Within AM05, MnCoRuSn [Pmmm] (remark: doubtful: it includes the strain energy of another functional's geometry) is found to have an energy of mixing from MnCo2Sn and MnRu2Sn in the P4/mmm structure of 44.29 meV/atom. Mn$_2$CoRu$_3$Sn$_2$ [Fmmm] was studied in AM05 (remark: doubtful: it includes the strain energy of another functional's geometry), where its energy of mixing from MnCo2Sn and MnRu2Sn in the P4/mmm structure equals 36.13 meV/atom.